| Crystal | Case | Theory | Remark | Energy (enthalpy) relative to AcBbA BcCaB stacking [meV per unit cell] | Interlayer separation measured between the facing planes of atoms [Å] |
|---|---|---|---|---|---|
| bilayer of α-In2Se3 (fourfold side down) on α-In2Se3 (fourfold side up) in AcBbA AbBcA stacking | under a vertical pressure of 1 GPa, sites lettered from the bottom, anions in capitals | r²SCAN+rVV10 | not checked against measurements; a layer's own planes slip at some shifts, so it may keep its form only by symmetry | 157.05 | 3.689 |